First-principles data

crystal, symmetry, system, functional, remark, maximum zone-center phonon frequency (no LO-TO splitting) [cm^-1]
AuSCl, #2, -, rVV10, without LO-TO splitting, 406
Ti3Ir2PtAl3, P-62m, -, DFT-PBEsol, without LO-TO splitting, 385
ordered In0.5Al0.5Cl3, #5, "+1% biaxial strain in the (001) plane, other dimensions held", rVV10, without LO-TO splitting, 344
W5Cu, Cmmm, -, DFT-PBEsol, without LO-TO splitting, 207
Cu2GeTe3, #44, -1% biaxial strain in the (010) plane, DFT-r2SCAN, without LO-TO splitting, 221
La2S3, #148, on the lattice of Lu2S3, DFT-PBEsol, without LO-TO splitting, 409
ScInWO6, #163, -, DFT-PBEsol, without LO-TO splitting, 796
AlZn3, #221, on the lattice of AlPd3, vdW-DF-cx, without LO-TO splitting, 258
pyrite-type GeN2, #205, +1% biaxial strain in the (001) plane, DFT-r2SCAN, without LO-TO splitting, 970
VFe, #11, -, DFT-PBEsol, "not the ground state; doubtful: the cells may differ in a second way, such as a distortion that only some of them made, so their differences needn't come from the stated change; without LO-TO splitting", 323
ZnTiF6, #225, +3% biaxial strain in the (001) plane, DFT-PBEsol, without LO-TO splitting, 637
W3Zn2CdGa6, #69, -, DFT-r2SCAN, without LO-TO splitting, 246